First-principles data

Calculations on H2O adsorbed on a full inhibitor layer of butyl(dimethylamino)dimethylsilane (bound by SiMe2(nBu)(NMe2) + H* → SiC6H15* + C2H7N; 2.1 per nm²) on amorphous SiO2 surface bearing 4.1 OH groups per nm² (slab cell with a surface area of 1.45 nm²) with ωB97M-V//r2SCAN+rVV10 (remark: r2SCAN+rVV10 missed its lab check on layers' densities and losses; one patch of a glass that a learned potential made; the slab has a lower form) yield a molecular adsorption energy (negative if bound) of -0.48 eV.
Calculations on the reaction HfCp2Me2 → C12H15Hf* + H* (by C-H scission; HfCp2Me2 = bis(cyclopentadienyl)dimethylhafnium) at a full inhibitor layer of butanethiol (bound by BuSH → C4H9S* + ½ H2; 5.7 per nm²), less one molecule per cell, on bare (0001) face of ruthenium (slab cell with a surface area of 1.57 nm²) with r2SCAN+rVV10 (remark: an unconfirmed saddle; the inhibitors move aside, over an unknown barrier) yield a Bader charge of the reacting Ru atom at the transition state of 0.12 e, a Bader charge of the reacting C atom at the transition state of -0.26 e and a Bader charge of the reacting H atom at the transition state of -0.03 e.